Simulation summary

hybrid DFT (HSE06) run on Be3Ba3AsP2H3 (R3) finished: bulk modulus K = 60 GPa
DFT (r2SCAN) run on Ni3Cs2S4 (Fmmm) finished: E_form = -0.9 eV/atom
hybrid DFT (HSE06) run on ordered Hf0.5Zr0.5Al2 (F-43m), neutral Hf vacancy, periodic cell with 24 atoms finished: near-Fermi-level density of states (DOS, window half-width ≈ 0.4 eV) = 0.330 states/eV per atom
HISS run on Al8Fe4Zr (I4/mmm), neutral Fe antisite on the Al site (12-fold site), periodic cell with 26 atoms finished: near-Fermi-level density of states (DOS, window half-width ≈ 0.4 eV) = 0.276 states/eV per atom, DOS spin polarization near EF = -16.17 %, net spin magnetisation per cell = 20.28 μ_B, maximum site-projected spin moment = 2.995 μ_B
hybrid DFT (HSE06) run on NdSeF (P4/nmm), (100) surface, 4.0 Å film finished: net spin moment = 1.0 μ_B/atom
DFT (r2SCAN) run on SrMg2V2O8 (R3m) finished: E_form = -2.7 eV/atom
DFT-PBEsol run on PbCa2Br6, substitutional S on the Br site (next to 1 Ca and 2 Pb) in a sheet, sublattice concentration 1/18 finished: net spin magnetisation per cell = 1 μ_B, maximum site-projected spin moment = 0.323 μ_B
PBEsol+DMFT run on Ni6Zn2C (P4/mmm) finished: largest persistent d-electron local moment in the paramagnet = 0.127 μ_B, largest instantaneous d-shell moment m_inst = 1.012 μ_B, mass enhancement factor = 1.549
DFT-PBEsol run on AlCo2Ir, slab model of the (110) surface, ca. 7 Å thick, outermost aluminum exchanged for silver finished: net spin moment = 0.3 μ_B/atom
DFT (r2SCAN) run on ordered Sn0.375Ge0.375Si0.25 (Pmm2), substitutional Ga on the Sn site (next to 4 Si), sublattice concentration 1/12 finished: ΔE_sub = -0.2 eV
TM run on GaScMg (Pnma) (remark: doubtful: it includes the strain energy of another functional's geometry) finished: E_form = -0.4 eV/atom
DFT-PBEsol run on Pd2Ge (P31m), substitutional Ga on the Pd site (11-fold site), sublattice concentration 1/18 finished: ΔE_sub = 0.6 eV
DFT (r2SCAN) run on Sc6GeAs2Te3 (P-1), neutral Ge antisite on the Sc site (next to 2 As, 1 Ge and 3 Te), periodic cell with 36 atoms finished: mean radial displacement of the defect's first coordination shell (positive outward) = 0.019 angstrom, greatest distance moved by any host atom = 0.059 angstrom
HISS+SOC run on AgTeI (C2/m), (010) slab, 4.2 Å thin film finished: VBM depth below vacuum = 5.9 eV
DFT-PBEsol run on MoV2Nb8, slab model of the (100) surface, around 8 Å in thickness, indices relative to the ordered structure's axes, outermost V exchanged for Ta finished: average nearest-neighbor distance ⟨dNN⟩ = 2.696 angstrom, distance between the outermost atomic planes = 6.461 angstrom, separation between a replacement atom and the closest atom in the rest of the thin film = 2.639 angstrom
PET-OMAD-S (machine-learned potential) run on V2TaGe2 (P4/mbm) finished: elastic stiffness constant C11 = 131.5 GPa, elastic stiffness constant C12 = 315.2 GPa, elastic stiffness constant C13 = 114.7 GPa, elastic stiffness constant C33 = 250.6 GPa, elastic stiffness constant C44 = 88.41 GPa, highest phonon frequency at q = 0 for the cell used in the calculation = 314.4 1/cm
LDA (VWN) run on AuScY2 (Imm2), (010) slab, 12.7 Å thin film finished: near-Fermi-level density of states (DOS, window half-width ≈ 0.2 eV) = 1.559 states/eV per atom
hybrid DFT (HSE06) run on YGeBi (Cmcm), (001) slab, 10.4 Å thin film finished: near-Fermi-level density of states (DOS, window half-width ≈ 0.2 eV) = 0.366 states/eV per atom
hybrid DFT (HSE06) run on AgYCa2Se4 (P2/m) finished: calculated maximum gap around the Fermi energy = 1.681 eV, calculated highest occupied to lowest unoccupied eigenvalue gap = 1.681 eV
hybrid DFT (HSE06) run on half-Heusler IrZrAs, (110) slab, 12.9 Å thin film finished: VBM depth below vacuum = 4.0 eV
SCAN+rVV10 run on ordered Hf0.2Zr0.4Ti0.4N (Immm), (001) slab, 15.6 Å thin film (remark: doubtful: it includes the strain energy of another functional's geometry) finished: surface energy = 3.0 J/m²
MACE-MPA-0 (machine-learned potential) run on Sn2GaInSrBa2 (P1) finished: cell volume per atom = 36 Å³/atom
r2SCAN+D3(BJ) run on SnSSe (P63mc), neutral Sn-on-Se antisite, 24-atom cell finished: mean radial displacement of the defect's first coordination shell (positive outward) = 0.062 angstrom, greatest distance moved by any host atom = 0.345 angstrom
HSE06+D3(BJ) run on Sn3CdMg2O6 (P1), substitutional S on the O site (site 2 of 3), sublattice concentration 1/12 finished: calculated maximum gap around the Fermi energy = 2.401 eV, calculated highest occupied to lowest unoccupied eigenvalue gap = 2.401 eV